Calculated properties

The recoil ejection of HfS from the surface of reconstructed clean m-HfO2(001) surface, subsequently with S substituted for O at 2.8 nm⁻² (HfS with its bridging ligands kicked collectively along the outward normal, 4 Hf–O + 1 Hf–S + 1 S–Hf bonds to the surface, Hf depth 1.16 Å below the top atom, cell area 1.06 nm², 0 K) was studied in r²SCAN molecular dynamics (remark: not checked against measurements), where its outward kinetic energy left to the HfOS once it has escaped (estimated after a recoil of 18.43 eV) equals 0.93 eV and its outward kinetic energy left to the HfOS once it has escaped (estimated after a recoil of 27.59 eV) equals 10.64 eV.